* reaction Ni(CO)3* → Ni(CO)2* + CO* on Al/Ni-terminated NiAl(110) precovered with 5.3 Al(CH3) per nm², A = 0.94 nm²: rev-vdW-DF2 (remark: the barrier may be too low, as DFT didn't follow the whole path) TS Ni···C distance (bond cleavage) 2.73 angstrom, abs(ν_imag) at the TS, rigid slab 136 cm-1, net Bader charge on the adsorbate in the activated complex -1.42 e, ΔE_ZPE‡ for the forward reaction -0.03 eV
* amorphous 4:1:1 indium-gallium-zinc oxide, In atom (bonded to 6 O; to 5 O without the defect; 3.49 Å from the defect) at interstitial H (charge -1; as a hydroxyl; nearest metals Zn at 2.3 Å, In at 2.5 Å, In at 2.6 Å, In at 2.6 Å and In at 2.8 Å): DFT (r2SCAN) (remark: such values missed their lab check, which had only other elements; a learned potential made the glass; it may ionize in a larger cell; metals trap two of the electrons, and in HSE06 such forms are almost never as stable as charge +1) ¹¹⁵In quadrupolar coupling constant C_Q 271 MHz, quadrupolar asymmetry parameter η_Q 0.41
* the reaction Ru(CH2C(CH)CH2)(CO)3* → Ru(CO)3* + CH2C(CH)CH2* on Ru/Si-terminated CsCl-type RuSi(110): harmonic transition-state theory on RPBE//rev-vdW-DF2 lg(k_fwd/s⁻¹) at 200 °C 4.0, lg(k_fwd/s⁻¹) at 300 °C 5.6, lg(k_fwd/s⁻¹) at 400 °C 6.7, log10(k_rev/s⁻¹) at 300 °C, per site at unit coverages 3.5
* tungsten monocarbide (P-6m2), freestanding 1.26-nm-thick (10-10)-oriented thin film, 10 at. layers, dissimilar faces, top C-term., T = 300 K, I ∥ [0001], atomic-sphere-projected: DFT (r2SCAN) (remark: magnetic here, unlike the bulk, perhaps spuriously; functionals differ widely on its moments; another spin state competes) G_layer/G_total (ballistic, layer 1 from the top, C) 9.3 %, G_layer/G_total (ballistic, layer 2 from the top, W) 11.4 %, G_layer/G_total (ballistic, layer 3 from the top, C) 2.3 %, G_layer/G_total (ballistic, layer 4 from the top, W) 6.7 %, G_layer/G_total (ballistic, layer 5 from the top, C) 0.9 %, G_layer/G_total (ballistic, layer 6 from the top, W) 6.6 %
* α-quartz SiO2(0001) with 9.7 geminal silanols per nm², etch step (*O)2SiF2 + HF(g) + HF(g) → (*O)SiF3 + *OH + HF(g) (HF breaking the Si-O back bond, with a second HF as the proton's relay), 1.44 nm² cell: RPBE//r²SCAN+rVV10 (remark: r2SCAN+rVV10 missed its lab check on barriers; a higher saddle may lie on the way; the saddle covers only a later part of the step) intrinsic activation energy (relative to the adsorbed reactant) 1.77 eV, TS energy relative to separated reactants 1.09 eV
* germanium (Fd-3m), Ge primary knock-on atom (PKA), primary knock-on atom with 4 bonds to Ge, given 13.1 eV of kinetic energy along [-1 -0.48 0.9], 16° from head-on with a bonded neighbor, aimed 0.7 Å wide of the Ge atom 2.4 Å ahead, one 144-atom simulation at 0 K: PBEsol on r²SCAN geometries (remark: not checked against measurements) total formation energy of the relaxed residual defects 4.63 eV
* methylated silica glass (SiCOH) with three Si atoms for every two methyl groups (simulation cell Si27C18O45H54), reaction Si-CH3 + HCl → Si-Cl + CH4 of one molecule with one Si-CH3 bond, for one 1.85 Å Si–C bond selected for low product energy, attacked Si coordinated by 3 O and 1 C, leaving C by 3 H and 1 Si, at 111°, 111° and 111° to the breaking bond: r²SCAN on r²SCAN+rVV10 geometries (remark: barely checked against measurements; the glass is a bond-switching model; probably about 0.2 eV too low, to judge by coupled cluster on molecules) E_TS (vs. free gas + empty glass) 1.95 eV, E_TS − E(lowest state of the molecule beside the bond) 2.01 eV
* amorphous In-Zn oxide (In:Zn = 1:2), In atom (bonded to 5 O at 2.01 to 2.27 Å), defect-free, quenched sample 2: HSE06 on r²SCAN geometries (remark: such values missed their lab check, which had only other elements; a learned potential made the glass) ¹¹⁵In quadrupolar coupling constant C_Q -217 MHz
* aqueous conversion of [CeCl(OH)(H2O)6]⁺ (dodecahedral, doublet) to [CeCl(OH)(H2O)4]⁺ (octahedral, doublet), reaction balanced with liquid water: ωB97M-V/SMD//B3LYP-D4 with no outer waters (remark: not checked against measurements) standard free energy change ΔG° at 25 °C 9.6 kJ/mol
* clean (0001) surface of ruthenium, C atom (bonded to H and 2 C, and to Ru of the surface; one of 3 alike) of intact adsorbed aniline, areal coverage of 0.99 per square nanometer: RPBE ΔSCF on r²SCAN+rVV10 geometries (remark: its lab check passed, but had no case like this) Fermi-referenced C 1s XPS binding energy calibrated to a single measured peak 284.55 eV
* 4H-SiC (P63mc), interstitial Ni, net spin 1 μB at charge +1 and 0 μB at charge 0: HISS (remark: such values missed their lab check) vertical emission energy for radiative electron capture at charge state +1 2.13 eV, vertical photoionisation energy for electron release from charge state 0 3.05 eV, vertical optical emission energy, defect to valence band, charge 0 before capture 0.63 eV, vertical photoionisation energy for hole release from charge state +1 1.55 eV
* MoSn2 (P6222), after r2SCAN structural relaxation: LAK + Boltzmann transport with a constant relaxation time (remark: the same calculation in r2SCAN missed its lab check on Hall coefficients for a constant mean free path; so anisotropic that a polycrystal's value can lie far from the mean) low-field Hall coefficient R_0 for H ∥ a at T = 295 K 14.9 ×10⁻¹⁰ m³/C, low-field ordinary Hall coeff. (295 K, B ∥ c, n-type negative) -9.45 ×10⁻¹⁰ m³/C, orientation-averaged normal Hall coefficient at 295 K (low field, negative for n-type conduction) 6.75 ×10⁻¹⁰ m³/C
* reaction acac* → CH3CCHC(CH3)O* + O* on Al-terminated RuAl(100), acac: acetylacetonate: harmonic transition-state theory on rev-vdW-DF2 (remark: this method missed its lab check on barriers) lg(k_fwd/s⁻¹) at 200 °C 6.7, lg(k_fwd/s⁻¹) at 300 °C 7.9, lg(k_fwd/s⁻¹) at 400 °C 8.7, log10(k_rev/s⁻¹) at 300 °C, per site at unit coverages 5.8
* Cl-covered Si(110), neutral Ga atom on Si's site, 1.25 nm² cell: HSE06-D3(BJ)//r²SCAN+rVV10 (remark: r2SCAN+rVV10 missed its lab check; includes the strain of a crowded layer) segregation energy from the 6th layer to the outermost layer, negative when segregation is favoured 0.07 eV, E_seg, 6th → 4th layer (negative if favorable) 0.00 eV, segregation energy from the sixth atomic layer to the top atomic layer, with that site's Cl gone to the gas as ½ Cl2 (negative if favourable) 0.88 eV
* amorphous 2:1:2 indium-gallium-zinc oxide, O atom (of those within 4 Å) whose 1s level changes most at an O vacancy (charge 0): r²SCAN with a full core hole (remark: such values missed their lab check; a learned potential made the glass; some sites may ionize in a larger cell) mean change in the oxygen K-edge X-ray absorption onset energy of the same atom on introducing the defect (16 sites) -0.28 eV, minimum signed shift among 16 sites of the O K-edge NEXAFS onset from that of the same atom in the defect-free cell -1.26 eV, change in onset energy of an atom's O K-edge absorption on introducing the defect, highest of 16 sites 0.33 eV, 1σ scatter of the energy shift of the O K-edge XAS onset over 16 sites 0.35 eV, O K-edge XAS onset shift vs. the same atom without the defect (mean of the 4 sites with 2 Ga and 1 Zn nearest neighbors) -0.28 eV, O K-edge XAS onset shift vs. the same atom without the defect (mean of the 4 sites with 2 In and 2 Zn nearest neighbors) 0.00 eV
* 3-layer WSe2 nanosheet with AbA CaC AbA interlayer registry, stacking notation starts at the bottom, capitals mark anions: DFT (LDA) (remark: not checked against measurements) calculated electronic band gap 1.1 eV
* diamond cubic elemental silicon, carbon–fluorine defect pair (C_{i}–F_{i}), charge 0, spin 1/2, about Cs symmetry, nucleus: F with 1 Si at 1.66 Å, part of the defect, 2.7 Å from the atom with the most spin: DD-PBE0 on HSE06 geometries (remark: sensitive to the k-mesh) Voronoi spin population of the atom 0.000 electrons
* wz-GaN:Zn,Zr with 16.7% Zn and 16.7% Zr as percentages of all cation sites, (0001) film, -2% epitaxial strain, one Ga32Zn8Zr8N48 SQS supercell, single-domain state: DFT (LDA) (remark: not checked against measurements) e33 1.38 C/m2, e31 -0.68 C/m2, e15 -0.43 C/m2, piezoelectric stress constant e31,f of a clamped thin film -1.25 C/m2
* the reaction SiH2N(C(CH3)(NCH(CH3)2))(CH(CH3)2)* → SiHN(C(CH3)(NCH(CH3)2))(CH(CH3)2)* + H* on Ni/Si-terminated NiSi(010) (axes b < a < c): harmonic transition-state theory on RPBE//rev-vdW-DF2 lg(k_fwd/s⁻¹) at 200 °C 8.1, lg(k_fwd/s⁻¹) at 300 °C 9.0, lg(k_fwd/s⁻¹) at 400 °C 9.7, log10(k_rev/s⁻¹) at 300 °C, per site at unit coverages 8.6
* gas-phase dissociative ionization e⁻ + TaF5(PMe3) → TaF4(PMe3)⁺ + F + 2 e⁻: PBE0-D3(BJ)//ωB97X-D3(BJ) (remark: not checked against measurements) thermodynamic energy threshold E_thr at 0 K 12.04 eV
* beta-trisilicon tetranitride (P63/m), phosphorus–vacancy defect pair (PSi–VSi), charge -3, Cs symmetry, local vibrational mode: the 3rd highest of 3 found about its light atoms, mostly of atoms other than the defect's P, in a phonon gap: DFT (r2SCAN) (remark: its lab check passed, but had no case like this; further local modes may be missing; may lie within the host's longitudinal optical band) ν_harm(¹⁵N) − ν_harm(¹⁴N) for substitution of one N at a distance of 1.72 Å from the defect P -12.6 cm-1
* monoclinic hafnium dioxide, titanium at an interstitial site (Ti_{i}), total magnetic moment 0 μB for q = +4 and 1 μB for q = +3: hybrid DFT (HSE06) (remark: the host also self-traps holes; such barriers missed their lab check, and real ones can be far lower) height of the crossing point above the initial-state minimum in the configuration coordinate diagram, hole capture at q = +3 0.14 eV, Marcus barrier for hole capture in charge state +3 0.13 eV
* F_O defect in amorphous InGaZnO4 with a low mass density of 5.24 g cm⁻³, on a threefold-coordinated O site with Zn (1.86, 1.89 Å) and In (2.05 Å) neighbors in the pristine host: DD-PBE0 (remark: a learned potential made the glass; not checked against measurements; one site in one model; includes a lasting rearrangement of the glass) trap depth E_c − E_t (+/-) -0.16 eV
* amorphous Si2N2O, one Ar atom, at one cell's bottleneck, in a ring of 5 Si, 4 N and 1 O atoms, centred 2.05 Å from the nearest atom of the undisturbed glass, closest contact Ar to Si 2.43 Å: r²SCAN+rVV10 (remark: not checked against measurements; a learned potential made the glass) E_a for permeation (highest transition state on the easiest route through the glass vs. the free gas) 4.83 eV, diffusion energy barrier ΔE_diff (top of the easiest pathway through the glass, with the lowest-energy site as zero) 4.34 eV, permeation-barrier zero-point correction ΔE_ZPE 0.04 eV